Compound  Space group  System  Theory  Remark  Result
MgO  -  B–B defect pair (B_Mg–B_Mg), charge +2, Ci symmetry, local vibrational mode: the 3rd highest of 8, shared by the defect's B and B  r²SCAN  -  share of the mode's kinetic energy (on the other of the defect's two B) 0.38; share of the mode's kinetic energy (on one of the defect's two B) 0.36; share of the mode's kinetic energy (on an O 1.41 Å from the defect's B, the higher in share of 2 such) 0.06; share of the mode's kinetic energy (on an O 1.41 Å from the defect's B, the lower in share of 2 such) 0.06; share of the mode's kinetic energy (on an O 1.42 Å from the defect's B, the higher in share of 2 such) 0.05; share of the mode's kinetic energy (on an O 1.42 Å from the defect's B, the lower in share of 2 such) 0.05
zinc-blende BAs  -  C–Si defect pair (C_As–Si_B), charge 0, C3v symmetry, local vibrational mode: the 4th highest of 9, mostly of atoms other than the defect's C and Si, 2-fold degenerate, in a phonon gap  r²SCAN  -  share of the mode's kinetic energy (on a B 1.72 Å from the defect's C, the highest in share of 3 such) 0.15; share of the mode's kinetic energy (on a B 1.72 Å from the defect's C, the 2nd highest in share of 3 such) 0.14; share of the mode's kinetic energy (on a B 1.72 Å from the defect's C, the 3rd highest in share of 3 such) 0.14; share of the mode's kinetic energy (on a nearby B, the highest in share of 4 such) 0.07; share of the mode's kinetic energy (on a nearby B, the 2nd highest in share of 4 such) 0.05; share of the mode's kinetic energy (on a nearby B, the 3rd highest in share of 4 such) 0.05
4H-SiC  P63mc  Mg on Si's site next to Si on C's site, 4H polytype, charge +4, Cs symmetry, local vibrational mode: the 2nd highest of 2 found about its light atoms, mostly of atoms other than the defect's Si, in a phonon gap  r²SCAN  further local modes may be missing  share of the mode's kinetic energy (on the defect's Si) 0.03
GaN  -  Mg–F defect pair (Mg_Ga–F_i), charge 0, Cs symmetry, local vibrational mode: the 6th highest of 6, in a phonon gap  r²SCAN  -  share of the mode's kinetic energy (on the defect's Mg) 0.40; share of the mode's kinetic energy (on a nearby Ga, the higher in share of 2 such) 0.09; share of the mode's kinetic energy (on a nearby Ga, the lower in share of 2 such) 0.07; share of the mode's kinetic energy (on an N 2.02 Å from the defect's Mg) 0.04; share of the mode's kinetic energy (on a Ga 2.70 Å from the defect's Mg) 0.04; share of the mode's kinetic energy (on an N 1.98 Å from the defect's Mg) 0.02
monoclinic Ga2O3  -  Si–Zn defect pair (Si_Ga–Zn_Ga), charge 0, at a 4-fold site of Ga, C1 symmetry, local vibrational mode: the highest of 4, mainly a stretch of O-Si  r²SCAN  -  share of the mode's kinetic energy (on an O 1.62 Å from the defect's Si) 0.56; share of the mode's kinetic energy (on the defect's Si) 0.38
cubic Sc2O3  -  vacancy–H defect pair (V_Sc–H_i), charge 0, C1 symmetry, local vibrational mode: the highest of 4, mainly a stretch of O-H  r²SCAN  -  share of the mode's kinetic energy (on the defect's H) 0.94; share of the mode's kinetic energy (on an O 0.98 Å from the defect's H) 0.06; angle of the motion from a ⟨111⟩ direction (for the defect's H) 10 degrees
ZnTe  -  P–H defect pair (P_Te–H_i), charge 0, C3v symmetry, local vibrational mode: the 6th highest of 7 found about its light atoms, mostly of atoms other than the defect's H and P, 2-fold degenerate, in a phonon gap  r²SCAN  the defect has a further local mode, which wasn't calculated  share of the mode's kinetic energy (on a Zn 2.35 Å from the defect's P, the highest in share of 3 such) 0.18; share of the mode's kinetic energy (on a Zn 2.35 Å from the defect's P, the 2nd highest in share of 3 such) 0.18; share of the mode's kinetic energy (on a Zn 2.35 Å from the defect's P, the 3rd highest in share of 3 such) 0.17; share of the mode's kinetic energy (on a nearby Te, the highest in share of 4 such) 0.04; share of the mode's kinetic energy (on a nearby Te, the 2nd highest in share of 4 such) 0.04; share of the mode's kinetic energy (on a nearby Te, the 3rd highest in share of 4 such) 0.04
bixbyite In2O3  Ia-3, No. 206  Zr–O defect pair (Zr_In–O_i), charge -1, C1 symmetry, local vibrational mode: the 4th highest of 5, mostly of atoms other than the defect's O  r²SCAN  may lie within the host's longitudinal optical band  share of the mode's kinetic energy (on an O 2.58 Å from the defect's O) 0.12; share of the mode's kinetic energy (on an O 2.46 Å from the defect's O) 0.11; share of the mode's kinetic energy (on a nearby O, the higher in share of 2 such) 0.09; share of the mode's kinetic energy (on the defect's O) 0.09; share of the mode's kinetic energy (on a nearby O, the lower in share of 2 such) 0.06; share of the mode's kinetic energy (on an O 2.50 Å from the defect's O) 0.06